When the removal of one surface atom as Mo(g) on F/Mo(110) with 10.7 F atoms nm⁻² adsorbed on the originally clean surface (surface unit cell of 0.84 nm²) is calculated with r2SCAN+rVV10 (remark: not checked against measurements; an upper bound), the removal energy (at the easiest site found, with any ligands taken from the surface) is 6.13 eV.
We ran r2SCAN+rVV10//rev-vdW-DF2 on CCH$_2$CHCH(O)CHC* dissociation into CHCH(O)CHC* and CH$_2$C* on Ru(0001) (remark: not checked against measurements) and found that its reaction energy (each species adsorbed separately) is -0.10 eV.
We ran r2SCAN on HSE06 geometries on a complex of aluminum replacing silicon and fluorine replacing oxygen (Al$_{\mathrm{Si}}$–F$_{\mathrm{O}}$) in alpha-quartz SiO$_2$ (charge -1, spin 1/2, about C1 symmetry, nucleus: O with 1 Si at 1.58 Å and 1 Al at 1.73 Å, 3.31 Å from the atom with the most spin) (remark: this charge is never the stable one) and found that its quadrupole coupling eQVzz/h of ¹⁷O is -3.84 MHz and its net spin on the atom (in its Voronoi cell) is 0.041 electrons.
We ran HSE06 ΔSCF on r2SCAN geometries on a Ga atom (with a share of the trapped electrons; neighbours O at 1.87, 1.88 and 1.93 Å; nearest metal In at 2.66 Å; 2.78 Å from the defect) at interstitial H (charge -1; as a hydroxyl; nearest metals Zn at 2.4 Å, Zn at 2.4 Å, Zn at 2.5 Å, In at 2.7 Å and Ga at 2.8 Å) in InGaZnO$_4$ in the amorphous state (remark: not checked against measurements; a learned potential made the glass; metals trap two of the electrons, and in HSE06 such forms are almost never as stable as charge +1; includes a lasting rearrangement of the glass; without the cell's charged background, about 0.2 eV higher per unit of positive charge) and found that its core-level Ga 2p binding-energy shift (relative to its element's mean in the defect-free film) is -0.21 eV.
When interstitial H paired with Si substituting for Al in Al in #225 (108-site supercell, pair separation 2.25 Å, 4 common host neighbors, H coordinated by 5 Al) is calculated with r²SCAN, the shortest H-Al distance is 1.90 Å.
When oxygen vacancy in amorphous In–Zn–O (In:Zn = 1:2) (mean value over samples) is calculated with DD-PBE0 + transition-state theory with r2SCAN prefactors (remark: a learned potential made the glass; not checked against measurements), the activation energy of the defect's diffusivity (charge +2, 100 to 400 °C) is 1.19 eV.
We ran one-shot HSE06 on r2SCAN+rVV10 orbitals and geometries on a freestanding (101)-oriented Hf$_{0.5}$Zr$_{0.5}$O$_2$ thin film 8 cation layers thick, cut from the ferroelectric orthorhombic Pca2_1 phase (P$_s$ along c, interleaved Hf and Zr atomic layers, each surface carrying 4 H$_2$O and the positive one donating 1 H⁺ to the negative one, counts per 37 Å² cell) (remark: not checked against measurements; the lowest empty level may be a vacuum state; some molecules are loosely bound and turn easily; sensitive to the arrangement of H; the k-mesh can miss a band edge) and found that its electron affinity (polarization's positive face) is 1.86 eV, its electron affinity (polarization's negative face) is 0.52 eV and its calculated band gap (counting any surface states) is 4.94 eV.
We ran HSE06 on a complex of fluorine replacing carbon and a missing silicon atom (F$_{\mathrm{C}}$–V$_{\mathrm{Si}}$) in 4H-SiC (on the hexagonal site of Si and the quasi-cubic site of C, magnetic moment 2 μB at charge +1 and 1 μB at charge 0, metastable configuration at charge 0) and found that its transition level above valence band (+1/0) is 1.75 eV and its transition level below conduction band (+1/0) is 1.39 eV.
We ran scalar-relativistic r2SCAN on a two-atom system of uncharged P and Cu in free space (different orbitals for different spins, lowest state found) and found that its net number of unpaired spins (0.8 Å apart) is 2, its net number of unpaired spins (0.9 Å apart) is 2, its net number of unpaired spins (1 Å apart) is 2, its net number of unpaired spins (1.1 Å apart) is 2, its net number of unpaired spins (1.2 Å apart) is 2 and its net number of unpaired spins (1.3 Å apart) is 2.
We ran ωB97M-V//ωB97X-D3(BJ) on gaseous BeF2 (name: beryllium difluoride) (remark: the ion is at best metastable) and found that its Be 2s share of the extra electron's orbital in the relaxed anion is 48 %, its share of the extra electron's orbital in the relaxed anion that lies outside the free atoms' occupied shells is 44 % and its root-mean-square radius of the extra electron's orbital in the relaxed anion is 3.0 Å.
We ran r2SCAN+rVV10 on a Mo atom (in ClMoO2; bonded to 2 O and Cl, and to O of the surface) of the adsorbed product of the step O-H* + MoO2Cl2 → O-MoO2Cl* + HCl on GaAs(110) surface with every topmost Ga capped by one OH and every topmost As by one H (adsorbed at a surface density of 0.74 × 10¹⁴ per cm²) (remark: the surface is metastable, as it has a lower form; the product may have lower forms) and found that its bond length Mo-O is 1.70 Å, its bond length Mo-Cl is 2.26 Å, its bond length Mo-O (to the surface) is 1.80 Å and its height above the adsorbate-free surface's top heavy atom is 1.4 Å.
When a C atom (in CHO2; bonded to H and 2 O) of reacted HCOOH (split into CHO2 (on Si) and H (on Si)) on bare Si(100), with buckled dimers (p(2×2)) (coverage 0.85 per nm²) is calculated with PBEsol ΔSCF on r2SCAN+rVV10 geometries (remark: other products may be lower; less sure, as electrons probably drifted into a level that the hole pulls down), the core-level C 1s binding energy (from the vacuum level of the adsorbate-free surface, calibrated to one measured line) is 292.74 eV.
We ran RPBE//rev-vdW-DF2 on NH adsorbed on Ir(211) (1.09 nm² surface supercell) (remark: at best metastable in rev-vdW-DF2) and found that its mean formation energy per adsorbate (12.8 per nm², against NH3(g) and H2(g)) is 1.05 eV.
When cubic In$_2$O$_3$ (Ia-3) doped with 1.9×10²¹ cm⁻³ Mo (6.25% of the In sites) (uncharged dopants in a regular array, each next to 6 oxygen atoms, r2SCAN lattice as before doping, point symmetry -3 at the dopant, SOC ignored) is calculated with LAK on r2SCAN geometries (remark: not checked against measurements; another form is close in energy, and other methods may prefer it; dopant states pin the Fermi level, so the carrier count is an estimate), the mean energy of the majority-spin Mo d level in the conduction band (above the valence band edge) is 2.35 eV, the bottom of the majority-spin Mo d level in the conduction band (above the valence band edge) is 2.23 eV, the top of the majority-spin Mo d level in the conduction band (above the valence band edge) is 2.43 eV, the filling of the majority-spin Mo d level in the conduction band is 99 % and the share on Mo of the majority-spin Mo d level in the conduction band is 78 %.
When MoO(NH)(OH)Cl$_2$ bound to the (001) face of β-Mo$_2$N terminated by both molybdenum and nitrogen is calculated with optB88-vdW//rev-vdW-DF2 (remark: the same calculation in rev-vdW-DF2 missed its lab check), the formation energy (against Mo(s), HCl(g), NH3(g), H2O(g) and H2(g)) is -6.25 eV.
We ran r2SCAN+rVV10 on Mn$_2$(CO)$_{10}$ on hydroxylated α-Al$_2$O$_3$(0001) with 15.3 bridging OH per nm² (molecular adsorbate, areal density 0.73 nm⁻²) (remark: not checked against measurements) and found that its adsorption energy (negative if bound) is -0.63 eV.
When wurtzite AlN containing 25 at.% scandium relative to total cations (film orientation (0001), +2% biaxial strain, Al$_{36}$Sc$_{12}$N$_{48}$ simulation cell, one quasi-random structure) is calculated with r2SCAN+rVV10 (remark: not checked against measurements), the longitudinal sound speed along c at open circuit is 9.02 km/s.
We ran r2SCAN+rVV10//rev-vdW-DF2 on the (011) surface plane of PtSi in #62 (outer planes as cut: Si2/Si2/Pt2/Pt2 at depths of 0.0/1.0/1.9/2.2 Å, axes: 5.7 × 3.6 × 6.0 Å) (remark: not checked against measurements; the surface reconstructs far from this termination) and found that its surface energy (at mid-range chemical potentials) is 1.99 J/m².
We ran HSE06 on H_i (intralayer) in free-standing monolayer 1T-PtSe$_2$ (remark: the same atoms are lower as another defect; a charge is only barely stable; such values missed their lab check) and found that its transition level above valence band (+1/0) is 0.04 eV, its transition level below conduction band (+1/0) is 1.94 eV and its transition level relative to the vacuum level (+1/0) is -6.10 eV.
When the reaction Al(CH3CH(CH2)CH3)2* → Al(CH3CH(CH2)CH3)* + CH3CH(CH2)CH3* on Al-terminated θ-CuAl2(001) is calculated with rev-vdW-DF2 (remark: this method puts whole depositions too far uphill), the reaction energy (each species adsorbed separately) is -0.12 eV.
When a complex of carbon replacing nitrogen and interstitial oxygen (C$_{\mathrm{N}}$–O$_{\mathrm{i}}$) in β-Si$_3$N$_4$ in #176 (charge +2, spin 1/2, on the N site with 3 Si at a mean 1.73 Å, about C1 symmetry, nucleus: Si with 4 N at 1.71 to 1.94 Å, 2.79 Å from the atom with the most spin) is calculated with PBEsol on HSE06 geometries, the net spin on the atom (in its Voronoi cell) is 0.027 electrons.
We ran r2SCAN+rVV10 on one Pb atom on free-standing pristine monolayer 1H-WS2 (at the transition state for passing through) and found that its deformation energy of the sheet is 9.45 eV.
When hafnium replacing tantalum (Hf$_{\mathrm{Ta}}$) in orthorhombic Ta$_3$N$_5$ (Wyckoff position 4c, coordinated by 6 N at an average distance of 2.08 Å) is calculated with HSE06, the distance from the Hf atom to its nearest neighbour, N (charge +3) is 2.09 Å, the displacement of the Hf atom from the lattice site (charge +3) is 0.16 Å, the distance from the Hf atom to its nearest neighbour, N (charge -1) is 2.12 Å and the displacement of the Hf atom from the lattice site (charge -1) is 0.01 Å.
We ran DD-PBE0 on HSE06 geometries on an oxygen divacancy (V$_{\mathrm{O}}$–V$_{\mathrm{O}}$) in cubic Y$_2$O$_3$ in #206 (charge -1, spin 1/2, about C2 symmetry, nucleus: O with 4 Y at 2.24 to 2.29 Å, 4.29 Å from the atom with the most spin, mean of 2 alike) and found that its isotropic ¹⁷O hyperfine coupling a is -8.99 MHz, its axial ¹⁷O hyperfine coupling b (A∥ = a + 2b) is -1.65 MHz, its quadrupole coupling eQVzz/h of ¹⁷O is -0.82 MHz and its net spin on the atom (in its Voronoi cell) is 0.034 electrons.
When an O atom (bonded to 3 Zn; 3.12 Å from the defect) at an O vacancy (charge 0; the missing O was bonded to 1 In, 2 Ga and 1 Zn; nearest metals Ga at 1.6 Å, In at 1.6 Å, Zn at 1.9 Å, Ga at 3.2 Å and Ga at 3.2 Å) in amorphous phase of In-Ga-Zn-O with 1:2:1 cation stoichiometry is calculated with r²SCAN (remark: such values missed their lab check; a learned potential made the glass; includes a lasting rearrangement of the glass), the quadrupole coupling C_Q of ¹⁷O is 3.96 MHz and the field-gradient asymmetry η is 0.17.
When the reaction SiH2N(CH3)2* → SiHN(CH3)2* + H* on Si-terminated TaSi2(10-12) is calculated with optB88-vdW//rev-vdW-DF2 (remark: the same calculation in rev-vdW-DF2 missed its lab check), the activation barrier from the adsorbed reactant is 0.55 eV.
We ran a mean-field microkinetic model on r2SCAN+rVV10//rev-vdW-DF2 (worse than guessing on published processes) on thermal ALD of Rh on Rh(111) from RhCl3, then HCOOH (doses: 10 Pa for 2 s then 100 Pa for 10 s, with 5 s purges) (remark: this model missed its lab check; the slab's lower magnetic state isn't used; unlimited, CVD-like growth from an endless supply of gas) and found that its net Rh growth per cycle (400 °C) is 6.4 atoms/nm².
We ran LDA on r2SCAN+rVV10 geometries on a shorted BaTiO$_3$ FeCAP (P4mm phase, (001) orientation) with RuO$_2$-terminated SrRuO$_3$(001) on both sides (thickness 21 cation planes, terminated by BaO, SrRuO$_3$ in the cubic perovskite structure strained to match the ferroelectric, abrupt junctions, single-domain state) (remark: not checked against measurements; sensitive to spin; a band edge is near the Fermi level in r2SCAN+rVV10, so carriers may spill into the film) and found that its out-of-plane electric field in the film (negative if it opposes the polarization) is -1.9 MV/cm.
When an interstitial N2 molecule in amorphous In-Ga-Zn oxide (In:Ga:Zn = 5:1:3) (at a site beside a void where it rests at charge 0 as an N2 molecule, with N bonded to Zn at 2.24 Å, and N bonded to no metal, Fermi level at the conduction band minimum, against N2 gas) is calculated with DD-PBE0 (remark: a learned potential made the glass; not checked against measurements; without dispersion; one site in one model), the formation energy (charge 0) is 1.82 eV.
When atomic Ni adsorbed on Al/Ni-terminated NiAl(110) is calculated with rev-vdW-DF2, the shortest bond from adsorbate Ni to surface Ni is 2.30 Å and the shortest bond from adsorbate Ni to surface Al is 2.43 Å.
When 3-hexyne adsorbed on hydroxylated monoclinic HfO2(-111), with 2.3 terminal OH and 2.3 bridging OH per nm² (molecular adsorbate, areal density 0.76 nm⁻²) is calculated with RPBE-D3//r2SCAN+rVV10 (remark: not checked against measurements), the adsorption energy (negative if bound) is -0.86 eV.
When the reaction SiHCl3(g) → SiCl3* + H* (dissociative adsorption) at two bonded surface atoms (bare Ge and bare Ge) on Ge(110) with H termination away from the reaction site (surface cell area 1.36 nm²) is calculated with HSE06-D3(BJ)//r2SCAN+rVV10 (remark: r2SCAN+rVV10 missed its lab check on barriers), the activation barrier (from the adsorbed state) is 0.90 eV, the transition-state energy (relative to the separated reactants) is 0.33 eV, the reverse barrier is 2.13 eV and the overall barrier (largest rise from any state to a later one) is 0.90 eV.